DFT results

1. intermetallic AgAuSn2 (P4/mmm, No. 123): HSE06 density of states N(E) averaged over approximately EF ± 0.2 eV 0.347 states/eV per atom, elastic tensor component C11 79.53 GPa, elastic tensor component C12 62.18 GPa, elastic tensor component C13 59.66 GPa, elastic tensor component C33 89.29 GPa, elastic tensor component C44 -1.52 GPa
2. D03 Cu3Al, +0.75% strain applied along the [111] axis: HSE06 computed band gap 0.00 eV